| Compound | Space group | System | Theory | Remark | Result |
|---|---|---|---|---|---|
| bixbyite In₂O₃ | #206 | Ag(In), charge +1, spin 1/2, on the In site with 6 O at a mean 2.18 Å, about Ci symmetry, nucleus: In with 6 O at 2.13 to 2.22 Å, 3.87 Å from the atom with the most spin, mean of 2 alike | PBEsol on HSE06 geometries | the sign means little, as η is near 1 | C_Q(¹¹⁵In) -105 MHz |
| InGaZnO₄ | #10 | Rh(Ga), Ga and Zn ordered in rows, charge 0, spin 1, about Cs symmetry, nucleus: In with 6 O at 2.16 to 2.24 Å, 3.67 Å from the atom with the most spin | r2SCAN on HSE06 geometries | - | C_Q(¹¹⁵In) 187 MHz; Voronoi spin population of the atom 0.001 electrons |
| wurtzite GaN | - | (In(Ga)–B(Ga)) defect complex, charge +1, spin 1/2, about C1 symmetry, nucleus: In with 4 N at 2.09 to 2.16 Å, part of the defect, 3.83 Å from the atom with the most spin | PBEsol on HSE06 geometries | - | C_Q(¹¹⁵In) 84.5 MHz; Voronoi spin population of the atom 0.000 electrons |